First-principles data

* baddeleyite-type HfO₂, (Oᵢ + Oᵢ) complex, charge -1, spin 1/2, about C1 symmetry, nucleus: O with 1 O at 2.01 Å and 3 Hf at 2.08 to 2.25 Å, 2.01 Å from the atom with the most spin: HSE06 (remark: this charge is never the stable one) p-projected spin magnetization within the atom's PAW sphere 0.358 electrons
* β-N₄Si₃, O_N defect, charge -2, spin 1/2, on the N site with 3 Si at a mean 1.74 Å, about C1 symmetry, nucleus: O with 2 Si at 1.65 to 1.68 Å, part of the defect, 1.65 Å from the atom with the most spin: HSE06 (remark: this charge is never the stable one) p-projected spin magnetization within the atom's PAW sphere 0.034 electrons
* alpha-quartz O₂Si in P3₂21, Sb_Si defect, charge 0, spin 1/2, about C1 symmetry, nucleus: O with 1 Si at 1.62 Å and 1 Sb at 1.97 Å, 1.97 Å from the atom with the most spin: HSE06 p-projected spin magnetization within the atom's PAW sphere 0.201 electrons
* α-Al₂O₃, Cu_Al defect, charge -1, spin 1/2, about C1 symmetry, nucleus: O with 3 Al at 1.83 to 1.94 Å and 1 Cu at 1.92 Å, 1.92 Å from the atom with the most spin, mean of 2 alike: HSE06 p-projected spin magnetization within the atom's PAW sphere 0.057 electrons
* HfO₄Zr in Pc, La_Zr defect, polar orthorhombic phase, Hf and Zr in alternate (001) planes, charge 0, spin 1/2, about C1 symmetry, nucleus: O with 1 Zr at 2.12 Å, 2 Hf at 2.13 to 2.24 Å and 1 La at 2.44 Å, 4.67 Å from the atom with the most spin: HSE06 (remark: a lower, rearranged state exists) p-projected spin magnetization within the atom's PAW sphere 0.014 electrons
* rutile O₂Ti, (V_O + Al_Ti) complex, charge +2, spin 1/2, about C1 symmetry, nucleus: Ti with 6 O at 1.87 to 2.18 Å, 2.18 Å from the atom with the most spin: HSE06 p-projected spin magnetization within the atom's PAW sphere -0.002 electrons, integrated d spin density inside the atomic PAW sphere -0.015 electrons